Fm-3m Au(100) on Pm-3m MgAg(100) by r2SCAN+rVV10 -> W_sep 2.59 J/m^2, smallest cross-interface atomic separation 2.61 Å, ΔΦ (Au relative to MgAg) 1.70 eV
TaN(101̄0) [P6̄m2]/AlInN₂(010) [wurtzite (10-10)] by r2SCAN+rVV10 (remark: this method failed a lab check: work of separation) -> W_sep 1.64 J/m^2
La₂Pd₂O₅(110)/SiS₂(100) by r2SCAN+rVV10 -> W_sep 0.440 J/m^2, smallest cross-interface atomic separation 3.01 Å, interface dipole barrier -1.11 eV
La₂Zr₂O₇(110)/K₃AuO(110) by r2SCAN+rVV10 -> W_sep 0.991 J/m^2, smallest cross-interface atomic separation 2.12 Å, interface dipole barrier 1.23 eV
Pm-3m ScAl3(111) on R-3 MgTiO3(0001) by r2SCAN+rVV10 (remark: this method failed a lab check: work of separation) -> W_sep 1.17 J/m^2
Fm-3m Al(111) on P-3m1 Ta2C(0001), fit 4 by r2SCAN+rVV10 -> W_sep 4.09 J/m^2, smallest cross-interface atomic separation 2.63 Å, ΔΦ (Al relative to Ta₂C) -0.972 eV
TaB₂(0001)/HfIr₃(111) by r2SCAN+rVV10 -> W_sep 5.85 J/m^2, smallest cross-interface atomic separation 2.50 Å, ΔΦ (TaB₂ relative to HfIr₃) -0.0312 eV
Ta(110)/InAs(110) by r2SCAN+rVV10 (remark: this method failed a lab check: work of separation) -> W_sep 2.57 J/m^2
R-3 CaMgC2O6(10-14) on Fm-3m BaTe(100) by r2SCAN+rVV10 -> W_sep 0.648 J/m^2, smallest cross-interface atomic separation 2.71 Å, interface dipole barrier 0.151 eV
InP(110)/Ba₂ZnO₃(010) by r2SCAN+rVV10 -> W_sep 0.566 J/m^2, smallest cross-interface atomic separation 2.07 Å, interface dipole barrier 2.23 eV
Cu(100)/Si(100), fit 3 by r2SCAN+rVV10 (remark: this method failed a lab check: work of separation) -> W_sep 2.57 J/m^2
Fm-3m Pt(100) on Fm-3m Rh(100), fit 3 by r2SCAN+rVV10 -> W_sep 5.58 J/m^2, smallest cross-interface atomic separation 2.74 Å, ΔΦ (Pt relative to Rh) 0.712 eV
Fm-3m Be2C(111) on R-3m RbLuS2(0001) by r2SCAN+rVV10 -> W_sep 0.201 J/m^2, smallest cross-interface atomic separation 3.36 Å, interface dipole barrier 0.419 eV
film of Cu(111) on Ta-terminated Ta₂N(0001) by r2SCAN+rVV10 -> W_sep 4.39 J/m^2, adhesion work (no more than twice the surface energy of the metal) 3.71 J/m^2, contact angle θ 0 deg, interfacial distance 2.17 Å
Cu₃Sn(001)/LaCu₂(101̄1) by r2SCAN+rVV10 -> W_sep 2.20 J/m^2, smallest cross-interface atomic separation 2.44 Å, ΔΦ (Cu₃Sn relative to LaCu₂) 1.45 eV
CoSn(101̄0)/BaSe₃(100) by r2SCAN+rVV10 (remark: this method failed a lab check: work of separation) -> W_sep 1.66 J/m^2